Calculated properties

SevenNet-l3i5 (machine-learned potential) run on orthorhombic ruthenium manganese oxide (RuMnO4) in Pmmm, orthorhombic, (001) plane strained biaxially by -3% finished: energy relative to the unstrained cell = 33.88 meV/atom, mean in-plane stress, positive in tension = -19.06 GPa
DFT-PBEsol run on tetragonal lead hafnium ruthenium oxide (Pb2HfRuO6) in I4mm, tetragonal, in the Pb2HfZrO6 lattice finished: mean distance to the nearest neighbour = 2.124 Å, mean distance from the Ru site to its 6 nearest neighbours = 2.030 Å